Calculated properties

With r2SCAN+rVV10, we obtain for FrTlBr2 in R-3m, #166 an electron density of states mass of 0.43 m_e, an effective density of conduction states at 300 K of 7.1e+18 per cm³, a distance to the next conduction band of 1.79 eV, a hole mass of 1.8 m_e, a hole density of states mass of 6.0 m_e and an effective density of valence states at 300 K of 3.7e+20 per cm³.